According to HSE06 on r2SCAN geometries, an O atom (bonded to 1 In and 2 Ga at 1.81 to 2.21 Å) in amorphous InGaZnO4 of low density (4.75 g/cm³) (defect-free, quenched sample 1) (remark: such values missed their lab check; a learned potential made the glass) has a ¹⁷O quadrupolar coupling constant C_Q of 5.29 MHz.
According to r2SCAN on r2SCAN+rVV10 geometries, the reaction Si-O + HBr → Si-Br + H-O of one molecule with one Si-O bond in SiO₂ in the amorphous state (typical-bond average, N = 3) (remark: barely checked against measurements; a learned potential made the glass; probably about 0.2 eV too low, to judge by coupled cluster on molecules; at some sites the attacked bond doesn't fully break) has an E_TS (vs. free gas + empty glass) of 1.98 eV and an E_a (from the molecule's lowest state next to the bond) of 1.71 eV.